formula, space group, case, functional, remark, result
amorphous In-Ga oxide (In:Ga = 1:5), -, "Ga atom (bonded to 4 O and 1 H; to 5 O without the defect; 1.74 Å from the defect) at an O vacancy with one H 2.9 Å away (charge -1; as H on metal; the missing O was bonded to 4 Ga; the metals nearest to the vacant site are Ga at 1.4 Å, Ga at 1.5 Å, Ga at 2.4 Å, Ga at 3.5 Å and Ga at 3.8 Å)", r²SCAN, "not checked against measurements; a learned potential made the glass; metals trap two of the electrons, and in HSE06 such forms are almost never as stable as charge +1; without the cell's charged background, about 0.2 eV higher per unit of positive charge; with the core hole its sign may differ", initial-state Ga 1s binding-energy shift (relative to its element's mean in the defect-free film) 0.06 eV; initial-state Ga 1s binding-energy shift (relative to the same atom without the defect) 0.15 eV
wurtzite GaN, P63mc, "Cd on Ga's site next to Mn on Ga's site, charge -1, spin 2, about Cs symmetry, nucleus: Mn with 4 N at 1.87 to 2.01 Å, part of the defect and with the most spin", DD-PBE0 on HSE06 geometries, "transition-metal guests' couplings missed their lab check; the orbital term is left out, and may be large", isotropic ⁵⁵Mn hyperfine coupling a -97.9 MHz; axial ⁵⁵Mn hyperfine coupling b (A∥ = a + 2b) -19.5 MHz
reaction MoCp2Cl2* → Mo(cyclo[CCHCHCHCH])CpCl2* + H* on Mo(110) precovered with 14.3 Al per nm², -, lateral cell area: 1.75 nm², RPBE//rev-vdW-DF2, it binds differently on the clean surface, "energy of the transition state less that on the clean surface, both relative to the gas 0.97 eV"
ordered AlSb0.125As0.875, "F-43m, #216", "Li_Al defect, ordered alloy, 16e Wyckoff site, 4-fold As coordination, average bond length 2.48 Å, chemical potentials of the pure elements", rev-vdW-DF2 with HSE06 band edges, not checked against measurements, formation energy with Fermi level in mid gap 1.21 eV; most stable charge with Fermi level in mid gap -2 e
"hydroxylated m-HfO2(-111) (2.3 terminal OH nm⁻², 2.3 bridging OH nm⁻²)", -, "reaction O-H* + Si3H8 → O-SiH2(SiH3)* + SiH4 (first ligand exchange), lateral cell size 1.31 nm²", r2SCAN+rVV10, not checked against measurements, "adsorption energy before reaction (negative if bound) -0.88 eV; reaction energy (from the separated reactants to the separated products) -1.39 eV; reaction energy (from the separated reactants to the adsorbed products, before desorption) -1.86 eV; desorption energy of the gaseous product 0.47 eV"
"second transition state in the aqueous cleavage of the Si-C bond of SiF3-C2H5 (a cluster model of a low-k film, as made or after a plasma) by OH⁻", -, "3 further explicit waters, etchant at 1 mol/L, associative path; at this point: Si-O forms, Si-C breaks and H transfer", B3LYP-D4/C-PCM, -, Si-C distance (bond to the leaving group) 2.210 Å; magnitude of the imaginary frequency 1481 cm-1; Si-O distance (forming bond) 1.872 Å; angle between the forming bond and the bond to the leaving group 78 degrees
Ti2AlN, P63/mmc, Ir on Al's site, PBEsol on r2SCAN geometries, not checked against measurements, solution energy (against bulk Ir and bulk Al) -0.16 eV
supported Cu cluster of 5 atoms on α-SiO2(101) (cristobalite) with 4.9 single SiOH/nm², -, "lowest-energy isomer identified, without surface reaction", rev-vdW-DF2, the same calculation in r2SCAN+rVV10 missed its lab check; may include a change of the surface itself; the intact adatom is only metastable; the flat form isn't level, binding energy per atom against isolated adatoms (positive if bound) 1.43 eV; energy to detach one atom as an isolated adatom 1.66 eV
amorphous In-Zn oxide (In:Zn = 2:1), -, "Zn atom (bonded to 4 O and 1 H; to 5 O without the defect; 2.21 Å from the defect) at an O vacancy holding two H (charge +2; as one H on metal and a hydroxyl; the missing O was bonded to 2 In and 2 Zn; nearest metals Zn at 2.2 Å, In at 2.2 Å, Zn at 2.3 Å, In at 2.6 Å and In at 2.9 Å)", r²SCAN, such values missed their lab check; a learned potential made the glass; includes a lasting rearrangement of the glass, quadrupole coupling C_Q of ⁶⁷Zn 17.8 MHz; field-gradient asymmetry η 0.47
bixbyite In2O3, "Ia-3, #206", "Cd_In defect, charge 0, spin 1/2, on the In site with 6 O at a mean 2.19 Å, about C2 symmetry, nucleus: In with 6 O at 2.13 to 2.23 Å, 2.22 Å from the atom with the most spin, mean of 2 alike", HSE, the isotropic part lacks core polarization, isotropic ¹¹⁵In hyperfine coupling a -64.6 MHz; axial ¹¹⁵In hyperfine coupling b (A∥ = a + 2b) 0.61 MHz
Au(111) whose terrace holds 3.4 Cl atoms per nm², -, "etch step *AuCl2 + *Cl → AuCl3(g) (the Au is an adatom, and takes Cl from the terrace), A = 1.16 nm² per surface cell", RPBE//r2SCAN+rVV10, not checked against measurements; the saddle may be that of another motion, activation barrier 0.76 eV
amorphous indium zinc oxide with an atomic In:Zn ratio of 1:3, -, "O atom (bonded to 1 In and 3 Zn at 1.96 to 2.18 Å), sample 7, generated by quenching, no defect introduced", LAK on r2SCAN geometries, such values missed their lab check; a learned potential made the glass, quadrupole coupling C_Q of ¹⁷O -2.11 MHz
an O vacancy near the interface of amorphous La2O3 on amorphous SiO2, -, 3.1 Å into the amorphous La2O3 from interface 1, HISS, one site in one model; the glass itself may hold the carrier; the same calculation in HSE06 missed its lab check, transition level above valence band of amorphous La2O3 (+1/0) 4.65 eV; transition level above valence band of amorphous La2O3 (0/-1) 4.96 eV
aqueous cleavage of the B-O bond of [BF3-OSiH3]⁻ (a cluster model of borosilicate glass) by acid hydrolysis with H3O⁺, -, "3 extra explicit H2O, [etchant] = 1 M, direct route, no adduct", ωB97M-V/C-PCM//B3LYP-D4, this method missed its lab check, "Gibbs energy barrier at 25 °C (largest rise from the reactants or any minimum reached first) 86.1 kJ/mol; log10 of the Eyring rate per bond in s⁻¹ (25 °C, 1 mol/L of etchant) -2.3"
Al(N(CH3)2)2(ad) → Al(N(CH3)2)(ad) + N(CH3)2(ad) on RuAl(110) (Al/Ru-terminated), -, -, rev-vdW-DF2, this method missed its lab check, activation barrier from the adsorbed reactant 0.56 eV
ZnSe, -, "Zn vacancy, charge state -2, free-carrier scattering neglected", PBEsol (partly with r2SCAN force constants) + T-matrix and Boltzmann transport, the same calculation in r2SCAN missed its lab check on dopants that give free carriers; the defect's scattering is probably a little low; a lower structure may have been missed; this charge state may not be the stable one, threshold defect concentration (lowering the lattice thermal conductivity at 300 K by 10%) 1.1e+19 cm⁻³; threshold defect concentration (lowering the lattice thermal conductivity at 300 K by 50%) 1.8e+20 cm⁻³